Simulation summary

- C14H26Cu2N4O10 (space group P-1): r²SCAN+rVV10 band gap pressure coefficient -224 meV/GPa, theoretical V(dE_g/dV) 4.03 eV, theoretical direct-gap volume deformation potential aV 4.01 eV, modulus of hydrostatic compression 18.0 GPa
- SrLa3Mn3CrO12 (space group R3): r²SCAN+U band gap pressure coefficient -9.6 meV/GPa, theoretical V(dE_g/dV) 1.72 eV, volume dependence of the magnetic moment, ∂ln m/∂ln V 0.34, modulus of hydrostatic compression 179 GPa